Calculated properties

With r²SCAN, we obtain for a Ga$_\text{In}$ center (site 2 of 4) in triclinic As$_{4}$In$_{7}$Sb$_{3}$ (P1, triclinic) (on 1 of 14 sublattice sites) a substitution energy of 0.08 eV.

With PBE+D3(BJ), we obtain for a P$_\text{S}$ center (site 3 of 3) in trigonal S$_{3}$SeSn$_{2}$ (P3m1, trigonal) (on 1 of 12 sublattice sites) a substitution energy of 2.03 eV.

Calculations on a Cd$_\text{Zn}$ center (next to 4 S) in tetragonal SSeZn$_{2}$ (P-4m2, tetragonal) (on 1 of 16 sublattice sites) with vdW-DF2 (remark: doubtful: it includes the strain energy of another functional's geometry) yield a substitution energy of 0.32 eV.

With PET-OMat-S (machine-learned potential), we obtain for a Sn$_\text{Mg}$ center (site 2 of 2) in rhombohedral GeMg$_{2}$O$_{6}$Si (R3, rhombohedral) (on 1 of 8 sublattice sites) a substitution energy of 5.77 eV.

With DFT-LDA, we obtain for an In$_\text{Si}$ center in hexagonal C$_{2}$SiTa (P6$_{3}$mc, hexagonal) (on 1 of 8 sublattice sites) (remark: doubtful: it includes the strain energy of another functional's geometry) a substitution energy of 1.85 eV.

Calculations on an As$_\text{S}$ center (site 2 of 3) in alpha-aluminum sulfide (P6$_{1}$, hexagonal) (on 1 of 18 sublattice sites) with GGA-PBE yield a substitution energy of 2.55 eV.

Calculations on a N$_\text{O}$ center in rutile-type ruthenium dioxide (on 1 of 16 sublattice sites) with RPBE (remark: doubtful: it includes the strain energy of another functional's geometry) yield a substitution energy of 2.31 eV.

With GGA-PBE, we obtain for a Br$_\text{Se}$ center (site 2 of 3) in trigonal Mo$_{2}$SSe$_{3}$ (P3m1, trigonal) (on 1 of 12 sublattice sites) (remark: doubtful: it includes the strain energy of another functional's geometry) a substitution energy of 1.27 eV.

Calculations on a Fe$_\text{Be}$ center in hexagonal AsBeNa (P6$_{3}$/mmc, hexagonal) (on 1 of 8 sublattice sites) with r²SCAN yield a substitution energy of 1.46 eV.

Calculations on a Pb$_\text{Bi}$ center (next to 4 Se and 2 Te) in triclinic BiSbSeTe$_{2}$ (P1, triclinic) (on 1 of 6 sublattice sites) with PET-OMat-S (machine-learned potential) (remark: doubtful: it includes the strain energy of another functional's geometry) yield a substitution energy of -0.22 eV.

With PBE+D2, we obtain for a Sb$_\text{Se}$ center in trigonal selenium (P3$_{2}$21, trigonal) (on 1 of 27 sublattice sites) (remark: doubtful: it includes the strain energy of another functional's geometry) a substitution energy of -0.09 eV.

Calculations on an I$_\text{Se}$ center (site 2 of 3) in trigonal SeTeZn$_{2}$ (P3m1, trigonal) (on 1 of 9 sublattice sites) with r²SCAN (remark: doubtful: it includes the strain energy of another functional's geometry) yield a substitution energy of 1.81 eV.